Calculations on Cs3AsO4 (R3m) with DFT (r2SCAN) (remark: without LO-TO splitting) yield a highest Γ-point phonon frequency of 800 cm-1.